Formula; Symmetry; System; Theory; Result
orthorhombic Ce-Pt compound CePt; Cmcm, orthorhombic; -; DFT (r2SCAN); "mean density of states in a window of roughly ±0.2 eV centred on EF 2.573 states/eV per atom; Fermi-surface average of vF 1.588 10⁵ m/s; spin polarization around the Fermi energy 68.35 %; largest atomic spin magnetic moment 0.724 μ_B"
tetragonal Ti-Mo-Cu compound TiMo₂Cu; P4mm, tetragonal; -; DFT-PBEsol; "mean density of states in a window of roughly ±0.2 eV centred on EF 0.908 states/eV per atom; Fermi-surface average of vF 2.507 10⁵ m/s"
cubic Hf-Ag-Zn compound HfAgZn₂; Fm-3m, cubic; on the lattice of LaAgZn2; v2-sregTM; "mean density of states in a window of roughly ±0.2 eV centred on EF 0.523 states/eV per atom; Fermi-surface average of vF 5.297 10⁵ m/s"
orthorhombic Ca-La-Ir-Zn compound CaLaIrZn; Amm2, orthorhombic; -2.25% uniaxial strain along [001]; DFT-PBEsol; "mean density of states in a window of roughly ±0.2 eV centred on EF 0.673 states/eV per atom; Fermi-surface average of vF 3.605 10⁵ m/s; E_strained − E_unstrained 2.271 meV per atom; σ (uniaxial, tension positive) -1.513 GPa"